{"compound": "Mg-Rh-Pt compound MgRh2Pt", "space_group": "P4/mmm, No. 123", "system": "Ru on the Rh site (Ru(Rh)), 1 out of 16", "method": "HSE", "electronic density of states near the Fermi level (within about 0.4 eV) [states/eV per atom]": 0.490}
{"compound": "In3NAsSb", "space_group": "Cm, No. 8", "method": "AM05", "electronic density of states near the Fermi level (within about 0.4 eV) [states/eV per atom]": 0.191}
{"compound": "rhombohedral Mn5Al8", "system": "Fe on the Mn site (Fe(Mn)) (next to 6 Al and 6 Mn), 1 out of 10", "method": "r2SCAN+rVV10", "electronic density of states near the Fermi level (within about 0.4 eV) [states/eV per atom]": 0.488, "spin polarization near the Fermi level [%]": -24.23, "total spin magnetic moment of the cell [μ_B]": 27.61, "largest on-site spin moment [μ_B]": 3.328}
{"compound": "Ga2Al3BSb5As", "space_group": "Cm", "method": "MACE-MPA-0 (machine-learned potential)", "bulk modulus K [GPa]": 55}
{"compound": "tungsten vanadium sulfide (WVS4)", "space_group": "P-3m1, No. 164", "system": "Sc on the vanadium site (Sc(V)), 1 out of 6", "method": "PBEsol+DMFT", "largest long-lived d-shell local moment in the paramagnetic state [μ_B]": 0.493, "largest instantaneous d-shell moment m_inst [μ_B]": 1.813}
{"compound": "MoSi7C8", "space_group": "P3m1, No. 156", "method": "PBEsol+DMFT", "largest long-lived d-shell local moment in the paramagnetic state [μ_B]": 0.148, "largest instantaneous d-shell moment m_inst [μ_B]": 1.743}
{"compound": "cadmium sulfate", "space_group": "Cmcm, No. 63", "system": "F on the O site (F(O)) (2-fold site), 1 out of 24", "method": "r²SCAN", "lattice parameter a [Å]": 5.412, "b lattice parameter [Å]": 8.367, "lattice constant c [Å]": 7.219, "average distance from the impurity site to its closest neighbour [Å]": 1.603, "atomic volume change ΔΩ/Ω0 [%]": 3.596}
{"compound": "Y3Ge2Si2", "space_group": "P-1", "method": "r²SCAN", "lattice parameter a [Å]": 4.137, "b lattice parameter [Å]": 5.714, "lattice constant c [Å]": 7.361, "density ρ [g/cm³]": 5.236, "mean NN distance [Å]": 2.646, "mean nearest-neighbour (NN) distance of germanium for a coordination number of 9 [Å]": 2.975}
{"compound": "arsenic pentasulfide", "space_group": "Fdd2, No. 43", "system": "Se on the S site (Se(S)) (next to 2 As), 1 out of 30", "method": "PBE0", "theoretical largest energy gap near the Fermi level [eV]": 3.767, "theoretical electronic gap between occupied and empty levels [eV]": 3.767, "observed": "undoped As2S5 (amorphous): optical gap 2.2 eV (optical absorption edge)"}
{"compound": "La-Rh compound La7Rh3", "space_group": "P6_3mc, No. 186", "system": "Ba on the La site (Ba(La)) (site 2 of 3), 1 out of 28", "method": "HSE", "theoretical electronic gap between occupied and empty levels [eV]": 0.000}
{"compound": "double perovskite Ba2ScSbO6", "system": "P on the O site (P(O)), 1 out of 24", "method": "BLYP", "remark": "doubtful: it includes the strain energy of another functional's geometry", "substitution energy [eV]": 7.08}
{"compound": "Mn2NiO8", "system": "Ru substituting for Mn in a sheet, 1 in 6", "method": "GGA-PBEsol", "remark": "doubtful", "substitution energy [eV]": 2.08}
{"compound": "PbGe11O16", "space_group": "C222, No. 21", "method": "MACE-MPA-0 (machine-learned potential)", "enthalpy of mixing ΔH_mix from the P42/mbc end members Pb3O4 and Ge3O4 [meV atom⁻¹]": 79.19}
{"compound": "cesium lanthanum silver iodide (Cs2LaAgI6)", "space_group": "P-3m1, No. 164", "method": "MACE-MPA-0 (machine-learned potential)", "atomic volume [Å³/atom]": 47.5}
{"compound": "Y-Hf-In compound YHf5In8", "space_group": "P4/mbm, No. 127", "system": "two widely spaced dopants", "method": "MS-PBEl", "remark": "doubtful: it includes the strain energy of another functional's geometry", "E(pair) − E(isolated defects) [eV]": 0.033}
{"compound": "TaW3S2Se6", "space_group": "P-6m2", "system": "neutral Se-on-S antisite, 48-atom cell", "method": "r2SCAN+D3(BJ)", "electronic density of states near the Fermi level (within about 0.4 eV) [states/eV per atom]": 0.173}
{"compound": "Ti-Rh compound TiRh2", "system": "film, in (010) orientation,, ~8 Å thick", "method": "HSE", "electronic density of states near the Fermi level (within about 0.2 eV) [states/eV per atom]": 0.474}
{"compound": "hafnium iron germanide (HfFe2Ge)", "space_group": "Fm-3m, No. 225", "system": "(110)-oriented surface, 4.2 Å thick", "method": "GGA-PBEsol", "surface energy γ [J m⁻²]": 2.04}
{"compound": "V-Mo compound VMo2", "space_group": "I4/mmm, No. 139", "system": "(001)-oriented surface, 9.2 Å thick", "method": "rev-vdW-DF2", "remark": "doubtful: it includes the strain energy of another functional's geometry", "surface energy γ [J m⁻²]": 3.83}
{"compound": "Y2Pt2Bi", "space_group": "P4/mbm", "system": "neutral Pt-on-Y antisite, 30-atom cell", "method": "GGA-PBEsol", "electronic density of states near the Fermi level (within about 0.4 eV) [states/eV per atom]": 0.461}
{"compound": "zirconium tantalum germanide (Zr2TaGe6)", "space_group": "C222, No. 21", "system": "(001)-oriented surface, 13.9 Å thick", "method": "HISS", "work function Φ [eV]": 3.67}
{"compound": "yttrium pentaphosphide", "space_group": "P2_1/m, No. 11", "system": "Ca on the Y site (Ca(Y)), 1 out of 6", "method": "optB88-vdW", "remark": "doubtful: it includes the strain energy of another functional's geometry", "substitution energy [eV]": 1.24}
{"compound": "yttrium silicide (Y3Si2)", "space_group": "P4/mbm, No. 127", "method": "DFT-LDA", "electronic density of states near the Fermi level (within about 0.4 eV) [states/eV per atom]": 0.851, "isotropic shear modulus μ (Hill approximation) [GPa]": 52.03, "E_Hill [GPa]": 129.9, "elastic stiffness coefficient c11 [GPa]": 174.4, "elastic stiffness coefficient c12 [GPa]": 47.06, "elastic stiffness coefficient c13 [GPa]": 55.90}
{"compound": "Sb2VO5", "space_group": "P-1, No. 2", "system": "Bi on the Sb site (Bi(Sb)), 1 out of 8", "method": "GGA-PBEsol", "total spin magnetic moment of the cell [μ_B]": 0.000, "largest on-site spin moment [μ_B]": 0.880}
{"compound": "orthorhombic silicon diphosphide", "space_group": "Pnma, No. 62", "system": "freestanding sheet, 1-layer slab", "method": "DFT-LDA", "electron affinity [eV]": 4.55}
{"compound": "Ho-In compound HoIn3", "space_group": "Pm-3m, No. 221", "system": "(111)-oriented surface, 5.3 Å thick", "method": "GGA-PBEsol", "work function Φ [eV]": 3.60}
{"compound": "Ba5Sr2", "space_group": "R-3m", "method": "GGA-PBEsol", "formation energy [eV atom⁻¹]": 0.00}
{"compound": "Y-Ni-In compound Y2NiIn", "space_group": "P4/mmm, No. 123", "system": "(110)-oriented surface, 12.0 Å thick", "method": "MACE-MPA-0 (machine-learned potential)", "surface energy γ [J m⁻²]": 0.92}
{"compound": "Nb3Mo5CN7", "space_group": "Pm, No. 6", "system": "neutral Mo-site vacancy (V(Mo)) (site 1 of 5), 32-atom supercell", "method": "HSE", "electronic density of states near the Fermi level (within about 0.4 eV) [states/eV per atom]": 0.290}
{"compound": "Hf-Ta-Mo compound HfTa5Mo6", "space_group": "Immm, No. 71", "system": "(001)-oriented surface, 20.4 Å thick", "method": "HSEsol", "electronic density of states near the Fermi level (within about 0.2 eV) [states/eV per atom]": 0.708}
{"compound": "Ti-Mo-Rh compound Ti3MoRh", "space_group": "Cmcm, No. 63", "method": "r2SCAN+SOC", "theoretical bandgap [eV]": 0.00}
{"compound": "magnesium zinc selenide (MgZn2Se3)", "space_group": "P3m1, No. 156", "method": "GGA-PBEsol", "atomic volume [Å³/atom]": 23.6}